Simulation summary

xenon (P6_3/mmc, #194), external pressure of 6 GPa by HSE06+D3 → volumetric change -45.23 %